Simulation summary

Compound	Symmetry	System	Theory	Remark	Substitutional energy [eV]
hexagonal Cu6 Ga1 Sn1	P6̄m2	point defect Hg_Ga, 1 in every 6 substituted	PET-OMAD-S (machine-learned potential)	-	0.54
hexagonal Al3 La1 Mg2	P6/mmm	point defect Zn_Mg, 1 in every 12 substituted	DFT (PBEsol)	-	-0.29
trigonal Mo1 S1 Se3 Ta1	P3m1	point defect As_S, 1 in every 4 substituted	DFT (PBE)	doubtful: it includes the strain energy of another functional's geometry	1.68
monoclinic Al1 In1 N4 Sc2	P2/m	point defect Sn_Al, 1 in every 4 substituted	DFT (PBEsol)	-	3.54
triclinic Ge3 Sc2 Se3 Te3	P1̄	point defect As_Se (6-fold site), 1 in every 9 substituted	MACE-MPA-0 (machine-learned potential)	-	0.65
rhombohedral Mo2 S3 Se1	R3m	point defect Fe_Mo (next to 6 S), 1 in every 8 substituted	DFT-LDA	doubtful: it includes the strain energy of another functional's geometry	2.86
cubic C3 Ge1 Ti4	P4̄3m	point defect P_Ge, 1 in every 4 substituted	r²SCAN+rVV10	doubtful: it includes the strain energy of another functional's geometry	-2.63
monoclinic Al4 As2 P1 Sb1	Pm	point defect Ge_Sb, 1 in every 4 substituted	DFT (PBE)	doubtful: it includes the strain energy of another functional's geometry	0.66
rhombohedral In3 Te4	R3̄m	point defect P_Te (3-fold site), 1 in every 16 substituted	PET-OMat-S (machine-learned potential)	doubtful: it includes the strain energy of another functional's geometry	1.00
MgZnO2	Amm2	Ga substituting for Zn (site 3 of 3), 1 in 6	PET-OMat-S (machine-learned potential)	-	1.03
orthorhombic Mg4 S1 Se1 Te2	Amm2	point defect I_S, 1 in every 4 substituted	PET-OMat-S+D3(BJ) (machine-learned potential)	-	1.41
trigonal As2 Ga3 Sb1	P3m1	point defect Ge_Sb, 1 in every 4 substituted	PET-OMat-S (machine-learned potential)	-	0.28